At the WC level, Mg$_{3}$Y$_{6}$Al$_{2}$In (Immm, no. 71) (+3% [010]/[001] shear strain) shows a near-Fermi-level density of states (DOS, window half-width ≈ 0.4 eV) of 0.651 states/eV per atom. According to DFT-PBEsol, Pb2CaMoO6 (C2/m) has a calculated lowest direct band-gap energy E$_{dir}$ of 1.685 eV. At the MS-PBEl level, V$_{5}$Ag (Cmmm, no. 65) shows a near-Fermi-level density of states (DOS, window half-width ≈ 0.2 eV) of 0.966 states/eV per atom. At the DFT-r2SCAN level, strontium thioaluminate (I422, no. 97) shows a volume of 23.6 A^3/atom. At the PET-OMat-S (machine-learned potential) level, TaIr2Ga (I4/mmm) shows a bulk modulus of 248 GPa. According to DFT-HSE06, B31 nickel monosilicide has a near-Fermi-level density of states (DOS, window half-width ≈ 0.2 eV) of 0.189 states/eV per atom. According to DFT-HSE06, Ag2ZnGeTe4 (I-4) has a volume of 30.8 A^3/atom. According to DFT-HSE06, FeCuS (P4/nmm) has a calculated band gap of 0.00 eV. At the DFT-HSE06 level, BaRa$_{2}$PbF$_{8}$ (P4/mmm, no. 123) shows a formation enthalpy of -3.56 eV/atom. According to DFT-r2SCAN, LiSnAs (R$\bar{3}$m, no. 166) (biaxial ε$_{∥}$ = -1%, (10$\bar{1}$0) plane) has a calculated band gap of 0.00 eV. According to DFT-HSE06, LuAg$_{2}$Al (Fm$\bar{3}$m, no. 225) has a near-Fermi-level density of states (DOS, window half-width ≈ 0.2 eV) of 0.293 states/eV per atom and a mean magnitude of the group velocity on the Fermi surface of 8.331 10⁵ m/s. According to DFT-r2SCAN, ordered Ge$_{0.25}$Si$_{0.75}$O$_{2}$ (Pmmm, no. 47) has a lattice parameter along the a axis of 2.724 angstrom, a unit-cell parameter b of 5.989 angstrom, a length of lattice vector c of 6.017 angstrom, a calculated density of 4.819 g/cm³ and an average nearest-neighbor distance of 1.781 angstrom. According to OFR2, Cs$_{2}$ZnO$_{2}$ (I4/mmm, no. 139) has a calculated band gap of 2.19 eV. According to DFT-PBEsol, YIr (P6$_{3}$/mmc, no. 194) (using the LaIr cell parameters) has an average nearest-neighbor distance of 2.890 angstrom and an average distance from the Y site to its 6 nearest neighbors of 2.930 angstrom. According to DFT-r2SCAN, BaMg$_{3}$La$_{2}$ (P4/mmm, no. 123) (-3% uniaxial strain parallel to [110]) has a lattice parameter along the a axis of 3.993 angstrom, a length of lattice vector c of 12.82 angstrom, a calculated density of 3.965 g/cm³, an average nearest-neighbor distance of 3.465 angstrom, a shortest center-to-vertex distance in the Mg coordination polyhedron of 3.396 angstrom and a maximum distance from Mg to its first-shell neighbors of 3.993 angstrom. According to PET-OMat-S (machine-learned potential), CdSb$_{2}$ (I4$_{1}$22, no. 98) has a volume of 33.0 A^3/atom. At the optB88-vdW level, NaLiSrBr4 (Cm) shows a volume of 31.0 A^3/atom. At the PET-OMat-S+D3(BJ) (machine-learned potential) level, KMgCuS$_{2}$ (P2/c, no. 13) (under an applied pressure of 3 GPa) shows a lowest q = 0 optical phonon frequency ν$_{opt}$ (minus sign if imaginary) of 47.52 1/cm. According to rev-vdW-DF2, Bi$_{3}$AsTe$_{6}$ (R3m, no. 160) (remark: doubtful: it includes the strain energy of another functional's geometry) has a formation enthalpy of -0.16 eV/atom. According to DFT-r2SCAN, HfZr$_{3}$C (Pm$\bar{3}$m, no. 221) has a calculated density of 7.845 g/cm³, an average nearest-neighbor distance of 2.498 angstrom, a lattice parameter along the a axis of 4.614 angstrom and an average distance from the C site to its 6 nearest neighbors of 2.307 angstrom. At the HSE12 level, PbZn3Se3Te (R3m) shows a calculated lowest direct band-gap energy E$_{dir}$ of 1.405 eV. According to HSE03, MgScTiCSn (Pmmm) (+2.25% uniaxial strain along [010]) has a near-Fermi-level density of states (DOS, window half-width ≈ 0.2 eV) of 0.452 states/eV per atom, a strain energy of 4.555 meV atom⁻¹ and an axial stress under uniaxial loading (tensile positive) of 3.802 GPa. According to SG4, TlAgSe (P4/nmm) has a lowest q = 0 optical phonon frequency ν$_{opt}$ (minus sign if imaginary) of 34.33 1/cm. At the LDA (VWN) level, Rh3Au (Pm-3m) (remark: doubtful: it includes the strain energy of another functional's geometry) shows a ΔH$_{mix}$ from the Fm$\bar{3}$m end members Au and Rh of 204.2 meV atom⁻¹. According to DFT-r2SCAN, BaReF$_{6}$ (R$\bar{3}$, no. 148) has a calculated density of 3.934 g/cm³, an average nearest-neighbor distance of 2.038 angstrom, a lattice parameter along the a axis of 6.374 angstrom, a length of lattice vector c of 15.75 angstrom and an average distance from the Ba site to its 6 nearest neighbors of 2.589 angstrom. According to DFT-HSE06, CuAsS (Pmn21) has a calculated band gap of 0.00 eV. At the DFT (LDA) level, ScPd$_{4}$InGa$_{2}$ (P4/mmm, no. 123) (remark: doubtful: it includes the strain energy of another functional's geometry) shows a formation enthalpy of -0.70 eV/atom. At the HISS level, V$_{3}$B$_{4}$ (Immm, no. 71) shows a calculated band gap of 0.00 eV. At the HISS level, Ag$_{2}$MnSnSe$_{4}$ (I$\bar{4}$2m, no. 121) (using the Ag$_{2}$CdSnSe$_{4}$ cell parameters) shows a calculated band gap of 1.26 eV. According to DFT (LDA), WHfMoO6 (P312) has a magnetic moment of 0.00 μ_B/atom. At the DFT (LDA) level, Cu$_{2}$TlAlSeS$_{3}$ (P1, no. 1) (remark: doubtful: it includes the strain energy of another functional's geometry) shows a formation enthalpy of -0.56 eV/atom. According to DFT-HSE06, Ca2SeTe (R-3m) has a calculated band gap of 2.35 eV.